Computed values

r²SCAN+rVV10 gives the In(101)/Pd₂Si(112̄1) interface an equilibrium interfacial distance d_0 of 2.03 Å.
r²SCAN+rVV10 predicts that hexagonal MoTe₂(0001) with a cubic InP(100) overlayer has a work of separation W_sep of 0.33 J m⁻², a shortest film–substrate distance of 3.16 Å and a dipole-induced potential shift at the interface of 0.36 eV.